Task: estimate the r2SCAN+U+rVV10 result for triclinic Ag₂Br₆CuPb (P1, no. 1).
Answer: ⟨V_Bader⟩(Ag) 19.7 Å³, ⟨V_Bader⟩(Pb) 24.9 Å³, ⟨V_Bader⟩(Cu) 12.6 Å³ and ⟨V_Bader⟩(Br) 32.8 Å³

Q: What does DFT (r2SCAN) give for triclinic O₉Re₂Sm₃ (P-1, no. 2)?
A: The ⟨V_Bader⟩(Sm) is 14.9 Å³, the ⟨V_Bader⟩(Re) is 11.4 Å³ and the ⟨V_Bader⟩(O) is 12.6 Å³.